First-principles data

## YMg₄In₂ (P4₂/mnm, no. 136)
r2SCAN results
computed energy band gap: 0.0 eV

## magnesium arsenide (Mg₃As₂) (R-3c, no. 167)
r2SCAN shifted to the HSE06 gap results
computed onset energy in excess of the band gap Eg: 0.51 eV
photon energy at which the direct absorption coefficient reaches 10 μm⁻¹: 2.77 eV
direct optical absorption coefficient α at λ = 589 nm: 1.7 per μm
photovoltaic efficiency limit of a 0.5 μm film from direct optical transitions: 18.1 %